Zn7MgSe8 (F-43m), Ru_Zn center, ordered-alloy cell, site 4b, Se coordination number 4, mean interatomic distance to these Se atoms 2.47 Å by DD-RSH-CAM => nearest-neighbor Ru-Se distance (charge state +2) 2.35 Å, Ru displacement from the ideal lattice site, charge state +2 0.04 Å, nearest-neighbor Ru-Se distance (charge state +1) 2.39 Å, Ru displacement from the ideal lattice site, charge state +1 0.07 Å, nearest-neighbor Ru-Se distance (charge state 0) 2.56 Å, Ru displacement from the ideal lattice site, charge state 0 0.01 Å